transition-state theory on optB88-vdW//r2SCAN+rVV10 (no better than guessing on published processes) run on pristine W(110) compared with an amorphous Si3N4 surface carrying 4.3 NH2 and 4.3 NH groups per nm², initial uptake of tetraisopropoxohafnium after the inhibitor aniline (100 Pa; a layer with a one-molecule gap in each cell wherever it stays), precursor gas at 10 Pa (remark: r2SCAN+rVV10 missed its lab check on sticking probabilities; first steps on ideal surfaces, not a film's selectivity; one patch of a glass that a learned potential made; the slab has a lower form; this approach missed its lab check on selectivity; uptake on W(110) may be too high) finished: log10 of the uptake rate on W(110) over that on Si3N4 (150 °C) = 0.0, log10 of the uptake rate on W(110) over that on Si3N4 (250 °C) = 0.0, log10 of the uptake rate on W(110) over that on Si3N4 (350 °C) = 0.2